Computed values

- Al(CH3CH(CH2)CH3)2(dmap) adsorbed on Al-terminated NiAl(100), dmap: 1-dimethylamino-2-propoxide: r²SCAN+rVV10//rev-vdW-DF2 (remark: the same calculation in rev-vdW-DF2 missed its lab check) adsorption energy (negative if bound) -2.76 eV, formation energy (against Al(s), CH4(g), H2O(g), NH3(g) and H2(g)) 6.43 eV
- Ni(CO)$_4$* → Ni(CO)$_3$* + CO* step on a mixed Ni/Si-terminated NiSi(111) slab carrying 5.2 co-adsorbed Cl per nm², simulation cell of 1.16 nm² in the surface plane: rev-vdW-DF2 (remark: this method missed its lab check on clean surfaces' barriers; the barrier may be far too high, as the path may not begin at the reactant's lowest pose; the layer rearranges into a higher form than its reference, and a lower one may exist; the search may have missed a lower arrangement of the layer; the barrier may be far too high, as the top wasn't joined to the reactant; no saddle, as the path falls straight to the products) energy of the proposed path's top relative to the gas-phase reactant 0.53 eV
- InGaZnO$_4$ in the amorphous phase, O atom (neighbours Ga at 1.79 Å (which has 3 O), Zn at 1.93 Å (4 O), Zn at 2.08 Å (3 O); 2.2 Å from the defect) at an O vacancy holding one H (charge 0; as H on metal; the missing O was bonded to 2 Ga and 2 Zn; nearest metals Zn at 1.7 Å, Zn at 2.0 Å, Ga at 2.2 Å, Ga at 2.4 Å and Zn at 3.4 Å): r2SCAN meta-GGA (remark: a learned potential made the glass; this form is never the stable one in HSE06) net s spin on the atom (in its PAW sphere) 0.004 electrons, net p spin on the atom (in its PAW sphere) 0.078 electrons
- amorphous Ga-Zn mixed oxide with a molar Ga-to-Zn ratio of 5:1, O atom (neighbours Ga at 1.81 Å (which has 4 O), Ga at 1.89 Å (5 O), Ga at 2.03 Å (5 O); 2.26 Å from the defect) at an O vacancy (charge +2; the missing O was bonded to 3 Ga; nearest metals Ga at 2.2 Å, Ga at 2.5 Å, Ga at 2.6 Å, Ga at 3.1 Å and Zn at 3.1 Å), broadened by 1 eV, energy scale aligned to the experimental peak of ZnO: r²SCAN with a full core hole (remark: such values missed their lab check; a learned potential made the glass) onset of the O K-edge absorption (where the cross-section reaches 0.25 Mb) 532.39 eV, centroid of the O K-edge absorption (over 528 to 548 eV) 539.19 eV, peak energy of the O K-edge absorption (1st of 2 peaks) 534.3 eV, peak energy of the O K-edge absorption (2nd of 2 peaks) 540.5 eV